DFT (PBE) gives ScTaO4 (P-4m2) (at 4.5 GPa) a computed band gap of 2.64 eV. DFT-LDA predicts that HfVO4 (I-4m2) (initial structure: F222) has a computed band gap of 0.00 eV.